[r²SCAN] Fe3ZnAlB3 (space group Cmcm) (remark: the magnetic order is undecided): net spin moment = 0.55 Bohr magnetons per atom
[r2SCAN+rVV10] Pb2TeS (space group R-3m): net spin moment = 0.00 Bohr magnetons per atom
[HSE06+D3] β-CuI (space group P3̄m1, #164): net spin moment = 0.00 Bohr magnetons per atom
[r²SCAN] BaCdOS (space group P6₃mc, #186): net spin moment = 0.00 Bohr magnetons per atom
[r²SCAN] Pd₆P (space group P4/mmm, #123): net spin moment = 0.00 Bohr magnetons per atom
[r²SCAN] LaRhSi (space group P4/nmm, #129): net spin moment = 0.00 Bohr magnetons per atom
[r²SCAN] Ca₃Pb₂Bi₂O₁₂ (space group R3̄, #148): net spin moment = 0.00 Bohr magnetons per atom
[DFT-LDA] La₂Ni₂GaGe₃ (space group Amm2, #38): net spin moment = 0.00 Bohr magnetons per atom
[r2SCAN+rVV10] KBICl₃ (space group P2₁, #4): net spin moment = 0.00 Bohr magnetons per atom
[r²SCAN] LuY2Pt (space group P21/c): net spin moment = 0.10 Bohr magnetons per atom
[r²SCAN] MgZr₄C₂N₃ (space group P3m1, #156): net spin moment = 0.00 Bohr magnetons per atom
[r2SCAN+rVV10] ThNi₂H₂ (space group P6/mmm, #191): net spin moment = 0.00 Bohr magnetons per atom
[r²SCAN] CeRuGe (space group P4/nmm, #129): net spin moment = 0.40 Bohr magnetons per atom
[r²SCAN] Pd₆SiTe₂ (space group P6̄2m, #189): net spin moment = 0.00 Bohr magnetons per atom
[rev-vdW-DF2] Pb7ZnI16 (space group C2/m): net spin moment = 0.00 Bohr magnetons per atom
[r²SCAN] BaMo2As2 (space group I4/mmm): net spin moment = 0.00 Bohr magnetons per atom
[GGA-PBE] KPt (space group Cmcm): net spin moment = 0.00 Bohr magnetons per atom
[r2SCAN+rVV10] MgSiCl (space group P-3m1): net spin moment = 0.00 Bohr magnetons per atom
[r2SCAN+rVV10] KCu₅Te₄ (space group I4mm, #107): net spin moment = 0.00 Bohr magnetons per atom
[r2SCAN+rVV10] SrPdSb (space group Pnma, #62): net spin moment = 0.00 Bohr magnetons per atom
[r²SCAN] MgAs₂O₆ (space group P3̄1m, #162): net spin moment = 0.00 Bohr magnetons per atom
[r²SCAN] KW2As2 (space group I4/mmm): net spin moment = 0.00 Bohr magnetons per atom
[r²SCAN] LaAgSi (space group P6̄2m, #189): net spin moment = 0.00 Bohr magnetons per atom
[r²SCAN] SrAlO(BO3) (space group Pccn): net spin moment = 0.00 Bohr magnetons per atom
[r²SCAN] CaPdAs (space group P63/mmc): net spin moment = 0.00 Bohr magnetons per atom
[r2SCAN+rVV10] PdTa₂Se₆ (space group C2/m, #12): net spin moment = 0.00 Bohr magnetons per atom
[r²SCAN] Mg₃TeO₆ (space group R3̄, #148): net spin moment = 0.00 Bohr magnetons per atom
[GGA-PBEsol] La₂Rh₂Al (space group C2/c, #15): net spin moment = 0.00 Bohr magnetons per atom
[r²SCAN] PaCoSi3H (space group I4mm): net spin moment = 0.00 Bohr magnetons per atom
[r²SCAN] ReIr (space group Pmma, #51): net spin moment = 0.00 Bohr magnetons per atom
[r²SCAN] LaSmThAl₆ (space group P6̄m2, #187) (remark: 4f moments left out): net spin moment = 0.00 Bohr magnetons per atom
[r²SCAN] ErSF (space group P4/nmm, #129) (remark: 4f moments left out): net spin moment = 0.00 Bohr magnetons per atom